## Cl-covered Si(001)-2×1, strained by +3.0% in its plane, reaction H2(g) + Cl* → H* + HCl(g) (exchange with a surface group; the two bonds swap partners) at a surface Si atom, 2.51 nm² cell
r2SCAN+rVV10 results
transition-state interatomic distance of the H–Si bond made in the reaction: 1.72 Å
transition-state interatomic distance of the H–Cl bond made in the reaction: 1.79 Å
TS bond length of the H–H bond that is cleaved: 0.88 Å
transition-state interatomic distance of the Si–Cl bond broken in the reaction: 2.63 Å
lower bound on ν_imag at the transition state: 620 cm^-1